Calculated properties

Within HSE, W4Mo4Cr [Fmmm] is found to have a density of states within about 0.2 eV of the Fermi level of 0.425 states/eV per atom.
A (110) slab of Mg4Pd5Au [P4/mmm] (4.5 Å slab) was studied in HSE03 (remark: doubtful), where its density of states within about 0.2 eV of the Fermi level equals 0.249 states/eV per atom.
RuPdGa2 [Fm-3m] was studied in GGA-PBEsol, where its density of states within about 0.2 eV of the Fermi level equals 0.415 states/eV per atom, its mean Fermi velocity equals 5.015 10⁵ m/s, its shear modulus (Hill average) equals 58.88 GPa, its Young's modulus (Hill average) equals 160.6 GPa, its elastic constant C11 equals 245.2 GPa and its elastic constant C12 equals 170.9 GPa.
A (110) slab of Sc5MnCu4 [P4/mmm] (4.5 Å slab) was studied in LDA, where its density of states within about 0.2 eV of the Fermi level equals 1.094 states/eV per atom, its spin polarisation near the Fermi level equals -15.01 % and its largest spin moment on one atom equals 3.382 μB.
Within GGA-PBEsol, a (100) slab of WPtNi [I4mm] (4.1 Å slab) is found to have a density of states within about 0.2 eV of the Fermi level of 1.266 states/eV per atom.
Within GGA-PBEsol, a (10-10) slab of Co3Zn [R-3m] (6.5 Å slab) is found to have a density of states within about 0.2 eV of the Fermi level of 1.133 states/eV per atom, a spin polarisation near the Fermi level of -60.78 % and a largest spin moment on one atom of 1.837 μB.
Within r²SCAN, a (10-10) slab of Mg3Sc3Pd2Au [P-62m] (6.2 Å slab) is found to have a density of states within about 0.2 eV of the Fermi level of 0.858 states/eV per atom.
The (110) surface of Ta5Nb4Pt [P4/mmm] (9.3 Å film) was studied in r²SCAN+SOC, where its density of states within about 0.2 eV of the Fermi level equals 1.012 states/eV per atom.
A (100) slab of Pt2NiZn [I4/mmm] (9.7 Å slab) was studied in WC, where its density of states within about 0.2 eV of the Fermi level equals 0.949 states/eV per atom, its spin polarisation near the Fermi level equals -56.17 % and its largest spin moment on one atom equals 0.744 μB.
Zr2AlN [R-3m] was studied in optPBE-vdW, where its density of states within about 0.2 eV of the Fermi level equals 0.382 states/eV per atom and its mean Fermi velocity equals 4.433 10⁵ m/s.
The (11-20) surface of Co2AgCu [R3m] (6.5 Å film) was studied in GGA-PBEsol, where its density of states within about 0.2 eV of the Fermi level equals 0.771 states/eV per atom, its spin polarisation near the Fermi level equals -62.51 % and its largest spin moment on one atom equals 1.885 μB.
Within r²SCAN, a (10-10) slab of Sc3Ru2Ir [P-3m1] (3.9 Å slab) is found to have a density of states within about 0.2 eV of the Fermi level of 0.675 states/eV per atom.